* La3Co2In4 in P-6: r²SCAN average partial charge on lanthanum by Bader partitioning 1.25 e, average partial charge on cobalt by Bader partitioning -0.80 e, average partial charge on indium by Bader partitioning -0.54 e
* Y14Ge4O29F5 in P1: r²SCAN average partial charge on yttrium by Bader partitioning 2.28 e, average partial charge on germanium by Bader partitioning 2.44 e, average partial charge on oxygen by Bader partitioning -1.29 e, average partial charge on fluorine by Bader partitioning -0.83 e
* AcPa9O20 in P-1: r²SCAN average partial charge on actinium by Bader partitioning 2.25 e, average partial charge on protactinium by Bader partitioning 2.73 e, average partial charge on oxygen by Bader partitioning -1.34 e
* Ba4AlAs4 in P4_2/nmc: r²SCAN+rVV10 average partial charge on barium by Bader partitioning 1.32 e, average partial charge on aluminum by Bader partitioning 1.88 e, average partial charge on arsenic by Bader partitioning -1.79 e